DFT results

ωB97M-V//ωB97X-D3(BJ) gives the gas-phase dissociation CoCp(CO)(OH2)⁻ (in loosely held pieces) → CoCp(CO)⁻ + H2O (remark: not checked against measurements; spin-contaminated) an energy change on dissociation at 0 K of 0.43 eV.